Simulation summary

Crystal & Space group & Case & Functional & Remark & Result \\
\hline
nickelic hydroxide (Ni(OH)$_3$) & R3 & compare: mixture & PBEsol against the same mixture & - & ΔE vs. competing-phase mixture (PBEsol) -87 meV per atom \\
molybdenum monoboride (MoB) & Pnma & - & r2SCAN meta-GGA & - & net spin moment 0.00 Bohr magnetons per atom \\
ThUSb2S2 & P4/nmm & - & r2SCAN meta-GGA & the magnetic order is undecided & net spin moment 0.48 Bohr magnetons per atom \\
KBrO3 & R3m & - & HSE06 hybrid DFT & - & calculated minimum direct band gap 5.20 eV \\